First-principles data

Calculations on La2CoAg in P4/mmm with PET-OMat-S (machine-learned potential) yield a formation enthalpy of -0.14 eV atom⁻¹.
With OFR2, we obtain for Ti4CoAu in No. 123 (remark: doubtful: it includes the strain energy of another functional's geometry) a formation enthalpy of -0.34 eV atom⁻¹.
With OFR2, we obtain for ZrTi3B2 in No. 1 (P1 order with 46% unlike pairs) (remark: doubtful: it includes the strain energy of another functional's geometry) a formation enthalpy of -0.49 eV atom⁻¹.
Calculations on MgPtSi in No. 62 with DFT-r2SCAN yield a formation enthalpy of -0.78 eV atom⁻¹.
Calculations on MgCdZn2Se4 in No. 119 with DFT-PBEsol yield a formation enthalpy of -0.62 eV atom⁻¹.
Calculations on CrMnO2F2 in Cmmm with rVV10 yield a formation enthalpy of -2.24 eV atom⁻¹.
With DFT-r2SCAN, we obtain for W2Rh2CoAl5 in No. 2 (P-1 order) a formation enthalpy of -0.47 eV atom⁻¹.
With AM05, we obtain for LaPtAl in No. 12 (remark: doubtful: it includes the strain energy of another functional's geometry) a formation enthalpy of -0.87 eV atom⁻¹.
With DFT-PBEsol, we obtain for MoMnGe in No. 189 a formation enthalpy of -0.09 eV atom⁻¹.
Calculations on Sc6Ga2N in No. 225 with DFT-r2SCAN yield a formation enthalpy of -0.85 eV atom⁻¹.
With SevenNet-l3i5 (machine-learned potential), we obtain for MoCo2Ni in I-4m2 a formation enthalpy of -0.12 eV atom⁻¹.
With DFT-r2SCAN, we obtain for DyMnSb2 in No. 129 a formation enthalpy of -0.75 eV atom⁻¹.